Calculated properties

We ran r2SCAN meta-GGA on Ba₃Cu₂O₅S₂Sc₂ (space group I4/mmm) and found that its static permittivity is 22.0.